First-principles data

Q: What does r²SCAN ΔSCF on r²SCAN+rVV10 geometries give for a surface O atom (bonded to Si, and to Si of the adsorbate; 0.4 Å below the adsorbate-free surface's top heavy atom) beside the adsorbed product of the step O-Si(SiCl3)Cl2* + H2O → O-Si(SiCl3)Cl(OH)* + HCl (earlier: Si2Cl6 binds at O-H and loses Cl as HCl; SiCl3 = trichlorosilyl) on SiO2 (amorphous, 4.1 surface OH per nm²) (surface coverage 0.69 nm⁻²) (remark: its lab check passed, but had no case like this; one small patch, and a learned potential made the glass; the surface is metastable, as it has a lower form; the product may have lower forms)?
A: The core-level O 1s binding energy (from the vacuum level of the adsorbate-free surface, calibrated to one measured line) is 538.01 eV, the core-level O 1s binding-energy shift (relative to the substrate's own line) is -0.19 eV, the initial-state part of the O 1s shift (relative to the substrate's own line) is -0.06 eV and the final-state (screening) part of the O 1s shift (relative to the substrate's own line) is -0.13 eV.

Task: estimate the HSE06 ΔSCF on r²SCAN+rVV10 geometries result for a surface O atom (bonded to H and Al, and to Mo of the adsorbate; donating an H bond to O; 0.5 Å above the adsorbate-free surface's top heavy atom) beside intact adsorbed MoF6 on hydroxylated α-Al2O3(0001) (15.3 bridging OH/nm²) (surface coverage 0.73 nm⁻²) (remark: its lab check passed, but had no case like this; a bond of the surface opens; less sure, as electrons probably drifted into a level that the hole pulls down).
Answer: core-level O 1s binding energy (from the vacuum level of the adsorbate-free surface, calibrated to one measured line) 536.40 eV and core-level O 1s binding-energy shift (relative to the substrate's own line) 2.24 eV

Q: What does r²SCAN ΔSCF on r²SCAN+rVV10 geometries give for a surface O atom (bonded to H and 2 Hf, and to Hf of the adsorbate; 0.5 Å below the adsorbate-free surface's top heavy atom) beside reacted HfBr4 (split into Br3Hf (on Hf and O) and Br (on Hf)) on HfO2(-111) (monoclinic, hydroxylated, 2.3 terminal OH nm⁻² + 2.3 bridging OH nm⁻²) (surface coverage 0.76 nm⁻²) (remark: its lab check passed, but had no case like this; other products may be lower)?
A: The core-level O 1s binding energy (from the vacuum level of the adsorbate-free surface, calibrated to one measured line) is 537.51 eV, the core-level O 1s binding-energy shift (relative to the substrate's own line) is 2.31 eV, the initial-state part of the O 1s shift (relative to the substrate's own line) is 1.46 eV and the final-state (screening) part of the O 1s shift (relative to the substrate's own line) is 0.85 eV.

Q: What does PBEsol ΔSCF on r²SCAN+rVV10 geometries give for a surface O atom (bonded to H and 2 Zr; 0.1 Å above the adsorbate-free surface's top heavy atom) beside reacted H2S (split into SH (on Zr) and H (on O)) on bare, unpassivated (-111) surface of the monoclinic polymorph of ZrO2 (surface coverage 0.75 nm⁻²) (remark: its lab check passed, but had no case like this; other products may be lower)?
A: The core-level O 1s binding energy (from the vacuum level of the adsorbate-free surface, calibrated to one measured line) is 536.69 eV and the core-level O 1s binding-energy shift (relative to the substrate's own line) is 1.35 eV.